Computed values

- BaSrSnSe4 (space group Ama2): r2SCAN and r2SCAN+rVV10 largest purely electronic Pockels coefficient rel 3.93 pm/V
- Mg(BH4)2 (magnesium borohydride) (space group P4_2nm): r²SCAN largest purely electronic Pockels coefficient rel 0.32 pm/V
- Ti3Sn2O10 (space group Cmm2): r²SCAN largest purely electronic Pockels coefficient rel 0.19 pm/V
- NH4TiOF3 (space group Pma2): r2SCAN and r2SCAN+rVV10 largest purely electronic Pockels coefficient rel 1.18 pm/V
- Sr4Al6CrO16 (space group I-4m2): r²SCAN largest purely electronic Pockels coefficient rel 0.58 pm/V
- ZnHf(SO4)3 (space group R3c): r²SCAN largest purely electronic Pockels coefficient rel 0.68 pm/V
- cubic struvite analogue CsMgAsO4·6H2O: r²SCAN largest purely electronic Pockels coefficient rel 0.76 pm/V, optical refractive index 1.517
- Wadsley–Roth Nb9VO25: r²SCAN largest purely electronic Pockels coefficient rel 0.22 pm/V
- AgBi2CuO2S2 (space group P-4m2): r²SCAN largest purely electronic Pockels coefficient rel 0.42 pm/V
- CsPb(CO3)F (cesium lead carbonate fluoride) (space group P-6m2): r²SCAN largest purely electronic Pockels coefficient rel 2.93 pm/V
- La3Ga5SnO14 (space group P321): r²SCAN largest purely electronic Pockels coefficient rel 0.64 pm/V
- Ag2HPO4 (silver hydrogen phosphate) (space group P3_112): r²SCAN largest purely electronic Pockels coefficient rel 0.44 pm/V
- Bi(CO3)F (space group P-62m): r²SCAN largest purely electronic Pockels coefficient rel 0.54 pm/V
- Ba3SrCa2Mo2O12 (space group P-4m2): r²SCAN largest purely electronic Pockels coefficient rel 0.06 pm/V
- BaLaMgNbO6 (space group F-43m): r²SCAN largest purely electronic Pockels coefficient rel 1.26 pm/V, optical refractive index 2.16
- Sr2ZnTeS5 (space group Cmc2_1): r²SCAN largest purely electronic Pockels coefficient rel 4.24 pm/V
- Pb4Zr3TiO12 (PZT 75/25) (space group I4mm): r²SCAN largest purely electronic Pockels coefficient rel 1.25 pm/V
- CsGaHP3O10 (space group C2): r²SCAN largest purely electronic Pockels coefficient rel 0.39 pm/V
- Ca3La4O9 (space group R3): r²SCAN largest purely electronic Pockels coefficient rel 0.98 pm/V
- ZnSO4 (zinc sulfate) (space group F-43m): r²SCAN largest purely electronic Pockels coefficient rel 0.06 pm/V, optical refractive index 1.412; vs experimental value: ZnSO4 (zincosite): refractive index = 1.669 (at 589 nm)
- CsLiMoO4 (cesium lithium molybdate) (space group F-43m): r²SCAN largest purely electronic Pockels coefficient rel 1.03 pm/V, optical refractive index 1.57
- Ag3AsSe3 (space group R3c): r²SCAN largest purely electronic Pockels coefficient rel 2.12 pm/V
- Nb9O21(PO4) (space group I-4): r²SCAN largest purely electronic Pockels coefficient rel 0.16 pm/V
- Ge2Ta2O7 (space group Cmc2_1): r²SCAN largest purely electronic Pockels coefficient rel 0.80 pm/V